[MACE-MPA-0 (machine-learned potential)] monoclinic BaHfSb2O8 in #12 (remark: without LO-TO splitting): highest Γ-point phonon frequency = 812 cm⁻¹